DFT results

With r2SCAN+SOC, we obtain for the (110) face of ScAg4 intermetallic in #87 (9.2 Å thick layer) (remark: doubtful: it includes the strain energy of another functional's geometry) an E_surf of 1.32 J/m^2.
Calculations on the (010) surface of TiSnSb in Fddd (12.1 Å film) with r2SCAN+D3(BJ)-ATM yield an E_surf of 1.16 J/m^2.
Calculations on the (101) surface of Sc2RuZn2 in I4/mmm (9.4 Å film) with MACE-MPA-0 (machine-learned potential) yield an E_surf of 1.47 J/m^2.
With HSE06, we obtain for the (110) surface of Fe4ZnGa in C2/m (3.5 Å film) (remark: doubtful: it includes the strain energy of another functional's geometry) an E_surf of 2.01 J/m^2.
With MS1, we obtain for Zn3S2Te (100) in #44 (9.9 Å thick layer) (remark: doubtful: it includes the strain energy of another functional's geometry) an E_surf of 0.32 J/m^2.
With HSE12s, we obtain for the (100) face of In3Al2Sb5 (indium aluminum antimonide) in #119 (6.8 Å thick layer) (remark: doubtful: it includes the strain energy of another functional's geometry) an E_surf of 0.54 J/m^2.
Calculations on the (001) surface of Y3Sc2 in C2/c (8.3 Å film) with PBEsol yield an E_surf of 1.31 J/m^2.
With PET-OMAD-S (machine-learned potential), we obtain for the (10-10) surface of Mg2RuGa in P63/mmc (3.7 Å film) an E_surf of 1.32 J/m^2.
In the lab, CaF2 (fluorite, Fm-3m) shows a surface energy of 0.45 J/m² (controlled cleavage). With PBEsol, we obtain for fluorite CaF2 (311) (8.2 Å thick layer) an E_surf of 1.03 J/m^2.
Calculations on the (100) face of ScZrIn intermetallic in #107 (6.6 Å thick layer) with r2SCAN yield an E_surf of 1.50 J/m^2.
With LAK, we obtain for full-Heusler CsK2Sb (110) (6.0 Å thick layer) (remark: doubtful: it includes the strain energy of another functional's geometry) an E_surf of 0.23 J/m^2.
With HSE06, we obtain for Ti4GaGeN2 (11-20) in #187 (7.5 Å thick layer) (remark: doubtful: it includes the strain energy of another functional's geometry) an E_surf of 2.09 J/m^2.
With r2SCAN+SOC, we obtain for the (001) face of Pt2Pd5 intermetallic in #12 (18.2 Å thick layer) (remark: doubtful: it includes the strain energy of another functional's geometry) an E_surf of 1.85 J/m^2.
Calculations on the (10-10) surface of Ba2Sr7 in P-3m1 (11.6 Å film) with HISS (remark: doubtful: it includes the strain energy of another functional's geometry) yield an E_surf of 0.38 J/m^2.
With HISS, we obtain for the (010) face of Au6Ag2Ge (gold silver germanide) in #65 (14.1 Å thick layer) (remark: doubtful: it includes the strain energy of another functional's geometry) an E_surf of 0.98 J/m^2.
With PBEsol, we obtain for the (010) face of TiMnSb (titanium manganese antimonide) in #62 (5.7 Å thick layer) (remark: doubtful) an E_surf of 1.63 J/m^2.
With MS-B86bl, we obtain for the (100) face of SrAgGe3 (strontium silver germanide) in #107 (9.1 Å thick layer) (remark: doubtful: it includes the strain energy of another functional's geometry) an E_surf of 0.54 J/m^2.
Calculations on the (110) surface of Rh2CoAl in Fm-3m (6.3 Å film) with SevenNet-l3i5 (machine-learned potential) yield an E_surf of 1.94 J/m^2.
Calculations on the (10-10) face of Sc6FeSe2 (scandium iron selenide) in #189 (12.7 Å thick layer) with LDA (remark: doubtful: it includes the strain energy of another functional's geometry) yield an E_surf of 0.90 J/m^2.
With r2SCAN+D3(BJ), we obtain for BaSbO2Cl (100) in #63 (8.7 Å thick layer) an E_surf of 0.91 J/m^2.
Calculations on In2STe2 (100) in #44 (6.5 Å thick layer) with r2SCAN yield an E_surf of 0.37 J/m^2.
Calculations on Ta2W2C3Si (010) in #12 (7.7 Å thick layer) with HSE06 (remark: doubtful: it includes the strain energy of another functional's geometry) yield an E_surf of 2.47 J/m^2.
With EAM (force field), we obtain for the (100) face of Ni3Cu intermetallic in #44 (3.7 Å thick layer) an E_surf of 3.21 J/m^2.
With HSE06, we obtain for the (010) surface of Ti3Ru in Cmcm (8.8 Å film) (remark: doubtful: it includes the strain energy of another functional's geometry) an E_surf of 2.07 J/m^2.
With TM, we obtain for the (010) surface of TaV2N in C2/m (8.7 Å film) (remark: doubtful: it includes the strain energy of another functional's geometry) an E_surf of 2.71 J/m^2.
Calculations on the (11-20) face of Mg2CdHgSe4 (magnesium cadmium mercury selenide) in #156 (10.7 Å thick layer) with r2SCAN yield an E_surf of 0.36 J/m^2.
Calculations on GaBNP (11-20) in #156 (9.5 Å thick layer) with r2SCAN+D4 (remark: doubtful: it includes the strain energy of another functional's geometry) yield an E_surf of 1.30 J/m^2.
With PET-OMAD-S (machine-learned potential), we obtain for the (100) face of HfTaAu intermetallic in #129 (5.1 Å thick layer) an E_surf of 2.19 J/m^2.
Calculations on In3Al2P4As (100) in #44 (8.1 Å thick layer) with HSE06 yield an E_surf of 0.74 J/m^2.
Calculations on the (010) face of ZnSnO3 (zinc tin oxide) in #30 (11.7 Å thick layer) with MACE-MPA-0+D3(BJ) (machine-learned potential) yield an E_surf of 1.47 J/m^2.
Calculations on the (110) face of CaLaNiCu intermetallic in #38 (5.7 Å thick layer) with optPBE-vdW (remark: doubtful: it includes the strain energy of another functional's geometry) yield an E_surf of 0.74 J/m^2.
Calculations on the (110) face of Y3Cu intermetallic in #123 (12.2 Å thick layer) with r2SCAN+SOC (remark: doubtful: it includes the strain energy of another functional's geometry) yield an E_surf of 1.01 J/m^2.